| Crystal | System | Functional | Remark | per-cell infrared absorption intensity for light polarized normal to the surface [km/mol] |
|---|---|---|---|---|
| β-Si$_{3}$N$_{4}$(0001) surface terminated with 6.0 NH$_{2}$ and 6.0 NH per nm² | band of the Si-C stretch of CH3 bonded to Si (mixed with the rock of CH3 bonded to Si; bend of NH bonded to two Si; one mode per cell) at the reacting site after the step N-H* + SiMe3Cl → N-SiMe3* + HCl, 1.5 nm² cell | r2SCAN+rVV10 | not checked against measurements; the product may have lower forms; less sure, as it couples to atoms that were held | 4.1 |
| α-cristobalite SiO2(101) with 4.9 single silanols per nm² | band of the C-C stretch of CH bonded to two C and Hf (mixed with the skeletal bend at HfH bonded to five C, N and O; the lower in wavenumber of 2 such; one mode per cell) at the reacting site after the step O-Hf(C5H5)(NMe2)2* → O-HfH(C5H5)(NMe2)* + MeN=CH2 (earlier: HfCp(NMe2)3 binds at O-H and loses NMe2 as HNMe2), 1.6 nm² cell | rev-vdW-DF2 | not checked against measurements; the product may have lower forms | 0.3 |
| Si(100)-(2×1), with one H on each dimer atom | band of the skeletal bend at N bonded to two C and Hf (mixed with the skeletal bend at Hf bonded to five C, two N and Si; motion of the slab's own bonds; 2 modes per cell) at the reacting site after the step Si-H* + HfCp(NMe2)3 → Si-Hf(C5H5)(NMe2)2* + HNMe2, 1.2 nm² cell | r2SCAN+rVV10 | not checked against measurements; this method's intensities are noisy on Si and Ge, and weak ones by twofold or more; the product may have lower forms; less sure, as it couples to atoms that were held | 2.7 |
| Ge(001)-2×1 with all other surface sites capped by H | band of the Ge-H stretch of GeH bonded to two Ge (one mode per cell) at the reacting site after the step GeH3* → GeH* + H2(g) (at the two atoms of one dimer (Ge-GeH3 and Ge-H)), 2.6 nm² cell | rev-vdW-DF2 | not checked against measurements; the product may have lower forms | 12 |